Calculated properties

compound	space group	case	functional	remark	result
Hf₂TaSe₃Te₃	No. 156	-	rev-vdW-DF2	-	electronic DOS in a window of about ±0.2 eV centered on the Fermi energy 0.438 states/eV per atom
BaSrIrMg	R3m	-2.4% biaxial strain in the (0001) plane	DFT-PBEsol	-	electronic DOS in a window of about ±0.2 eV centered on the Fermi energy 0.799 states/eV per atom; E_strain 11.06 meV per atom; average in-plane stress (σxx + σyy)/2 (tensile > 0) -2.123 GPa
ZrRhAu	No. 107	-	PBEsol+SOC	-	electronic DOS in a window of about ±0.2 eV centered on the Fermi energy 0.646 states/eV per atom
Zr₂NbS₃Te₃	No. 156	-	LAK	-	electronic DOS in a window of about ±0.2 eV centered on the Fermi energy 0.536 states/eV per atom
ScNi₂Cd	No. 225	in the ScPd₂Cd lattice	TM	-	electronic DOS in a window of about ±0.2 eV centered on the Fermi energy 0.803 states/eV per atom; Fermi velocity averaged over the Fermi surface 4.350 10⁵ m/s; maximum spin magnetic moment on a single atom 0.001 μ_B
BaLaRu₂O₆	No. 123	in the BaLaFe₂O₆ lattice	DFT (LDA)	-	electronic DOS in a window of about ±0.2 eV centered on the Fermi energy 0.800 states/eV per atom
Ti4ZrC2Se	P-6m2	-	v2-sregTM	-	electronic DOS in a window of about ±0.2 eV centered on the Fermi energy 0.405 states/eV per atom
Ti₃TaC₂N₂	No. 166	+2.25% (101̄0) biaxial strain, out-of-plane dimension fixed	SG4	-	electronic DOS in a window of about ±0.2 eV centered on the Fermi energy 0.368 states/eV per atom
Y₃RhAgPdGa₃	No. 174	-	WC	-	electronic DOS in a window of about ±0.2 eV centered on the Fermi energy 0.807 states/eV per atom
KNi₂Sb₂P₂	No. 71	+4.5% shear deformation between [010] and [001]	LAK	-	electronic DOS in a window of about ±0.2 eV centered on the Fermi energy 0.390 states/eV per atom
C49 ZrSi₂	-	+2.25% axial strain in the [100] direction	hybrid DFT (HSE06)	doubtful: the k-mesh, or the interpolation on it, may be too coarse	electronic DOS in a window of about ±0.2 eV centered on the Fermi energy 0.243 states/eV per atom
Sn2Se3	R-3	-	rVV10	-	electronic DOS in a window of about ±0.2 eV centered on the Fermi energy 0.319 states/eV per atom